Calculated properties

amorphous HfO2 with 6.7 OH per nm², reaction O-[C3H9Si]* + Y(MeCp)3 → O-Y(MeCp)2* + [C3H9Si]MeCp (Y(MeCp)3 = tris(methylcyclopentadienyl)yttrium) at a full inhibitor layer of (dimethylamino)trimethylsilane (bound by SiMe3(NMe2) + H* → SiC3H9* + C2H7N; 2.5 per nm²), less one molecule per cell,, 1.19 nm² cell / optB88-vdW//r2SCAN+rVV10 (remark: not checked against measurements; a higher saddle may lie on the way; a spectator ligand has slipped on or left its metal; one patch of a glass that a learned potential made) / transition-state energy (relative to the separated reactants): 2.12 eV / activation barrier (from the adsorbed state): 3.48 eV
bare Ru(0001) surface, reaction Ru(tmm)(CO)3 → Ru(tmm)(CO)2* + CO* (Ru(tmm)(CO)3 = tricarbonyl(trimethylenemethane)ruthenium) at a full inhibitor layer of (tert-butyl)(dimethylamino)dimethylsilane (bound by SiMe2(tBu)(NMe2) → SiC8H20N* + ½ H2; 1.9 per nm²), A = 1.57 nm² per cell / optB88-vdW//r2SCAN+rVV10 (remark: not checked against measurements; the inhibitors move aside, over an unknown barrier; the top may be a constrained point on the way into the layer) / transition-state energy (relative to the separated reactants): 0.56 eV / shift of the transition-state energy by the inhibitor (inhibited less uninhibited surface, each at its best site): 3.71 eV